First-principles data

ωB97X-D3(BJ) gives the gas-phase oxygen transfer Pt(acac)2 + N2O → PtO(acac)2 + N2 (acac: acetylacetonate) a Hirshfeld charge on the Pt in the first reactant of 0.34 e, a N-O distance (reacting bond in the second reactant) of 1.18 Å, a N-O Mayer bond order (reacting bond in the second reactant) of 1.74 and a Hirshfeld charge on the N at the reaction site in the second reactant of 0.22 e.